Simulation summary

Formula & Space group & Functional & Mean distance from Ga to its 5 nearest neighbours [Å] \\
\hline
Ga2HfMoO8 & Cm & r²SCAN & 1.961 \\